SiO₂-covered 4H-SiC(11̄00), interstitial C (charge -1; spin moment 1 μB; 1.1 Å into the amorphous SiO2 from the interface; nearest its centre are C at 0.0 Å, O at 1.2 Å and C at 1.5 Å) in a stack
functional: PBEsol on HSE06 geometries
remark: atoms' shifts narrowly missed their lab check; one small model of the interface; includes a wider rearrangement of the stack; atoms move off their sites
defect-induced initial-state C 1s binding-energy shift for one atom 3.4 Å from the defect center (highest value among 3 site types at that distance): -0.26 eV
change in initial-state Si 2p binding energy caused by the defect at one atom 3.4 Å from its centre: -0.17 eV